Simulation summary

| Formula | Symmetry | System | Method | Result |
|---|---|---|---|---|
| zirconium monoiodide | R$\bar{3}$m, No. 166 | - | optB86b-vdW | exfoliation energy per unit area 21.2 meV Å⁻² |
| CsRbI (cesium rubidium iodide) | R3m, No. 160 | - | vdW-DF-cx | exfoliation energy per unit area 18.9 meV Å⁻² |
| Bi$_2$MgS$_4$ (bismuth magnesium sulfide) | C2/m, No. 12 | - | r2SCAN+rVV10 | exfoliation energy per unit area 30.0 meV Å⁻²; exfoliation energy E$_{exf}$ (dispersion term omitted) 17.4 meV Å⁻² |
| orthorhombic GeS | Pnma | orbitals: Ge S | r2SCAN+D4 | exfoliation energy per unit area 26.8 meV Å⁻²; Ge s-projected share of the highest occupied states of the isolated monolayer 15 %; monolayer VBM Ge(p) fraction 23 %; S s-projected share of the highest occupied states of the isolated monolayer 1 %; monolayer VBM S(p) fraction 60 %; Ge s-orbital character of the CBM in the freestanding monolayer 3 % |
| beta-gold monoselenide | - | - | r2SCAN+rVV10 | exfoliation energy per unit area 26.4 meV Å⁻²; exfoliation energy E$_{exf}$ (dispersion term omitted) 9.1 meV Å⁻² |
| orthorhombic tungsten ditelluride | - | - | r2SCAN+rVV10 | exfoliation energy per unit area 20.8 meV Å⁻² |
| GaAlPSe | P-3m1 | - | optB86b-vdW | exfoliation energy per unit area 18.7 meV Å⁻² |
| LaGeCl | R$\bar{3}$m, No. 166 | - | r2SCAN+rVV10 | exfoliation energy per unit area 15.6 meV Å⁻² |
| YCI | C2/m, No. 12 | - | r2SCAN+rVV10 | exfoliation energy per unit area 15.0 meV Å⁻² |
| Ge$_8$Sb$_2$Te$_{11}$ | P$\bar{3}$m1, No. 164 | - | r2SCAN+rVV10 | exfoliation energy per unit area 20.2 meV Å⁻²; exfoliation energy E$_{exf}$ (dispersion term omitted) 6.5 meV Å⁻² |
| Cs$_3$Br$_2$ (cesium bromide) | R$\bar{3}$m, No. 166 | - | vdW-DF3-opt2 | exfoliation energy per unit area 14.7 meV Å⁻² |
| 1T-zirconium ditelluride | P$\bar{3}$m1, No. 164 | - | r2SCAN+rVV10 | exfoliation energy per unit area 21.0 meV Å⁻² |
| Ba$_2$LaN$_2$ (barium lanthanum nitride) | R$\bar{3}$m, No. 166 | - | r2SCAN+rVV10 | exfoliation energy per unit area 48.1 meV Å⁻² |
| GdSeBr | Pmmn, No. 59 | - | r2SCAN+rVV10 | exfoliation energy per unit area 13.8 meV Å⁻² |
| AlGeSe | R-3m | - | r2SCAN+D4 | exfoliation energy per unit area 12.0 meV Å⁻² |
| BiScGeTe4 | C2/m | - | r2SCAN+rVV10 | exfoliation energy per unit area 27.6 meV Å⁻²; exfoliation energy E$_{exf}$ (dispersion term omitted) 11.8 meV Å⁻² |
| TlSbO$_3$ | P$\bar{3}$1c, No. 163 | - | r2SCAN+rVV10 | exfoliation energy per unit area 17.0 meV Å⁻² |
| ThSn$_2$O$_4$ (thorium tin oxide) | I4/mmm, No. 139 | - | vdW-DF-cx | exfoliation energy per unit area 32.4 meV Å⁻² |
| GdSeI | Pmmn, No. 59 | - | r2SCAN+rVV10 | exfoliation energy per unit area 12.1 meV Å⁻² |
| GdSI | Pmmn, No. 59 | - | r2SCAN+D4 | exfoliation energy per unit area 8.6 meV Å⁻² |
| 1T-platinum disulfide | P$\bar{3}$m1, No. 164 | - | r2SCAN+D4 | exfoliation energy per unit area 19.5 meV Å⁻² |
| PbBi2S4 | R-3m | - | r2SCAN+rVV10 | exfoliation energy per unit area 17.5 meV Å⁻²; exfoliation energy E$_{exf}$ (dispersion term omitted) 3.1 meV Å⁻² |
| iron oxybromide | Pmmn, No. 59 | - | r2SCAN+rVV10 | exfoliation energy per unit area 16.3 meV Å⁻²; exfoliation energy E$_{exf}$ (dispersion term omitted) 3.3 meV Å⁻² |